Computed values

formula  space group  theory  atomic volume [Å³ per atom]
K3BrCl2F6  C2/m  PET-MAD-S 1.6 (machine-learned potential)  23.4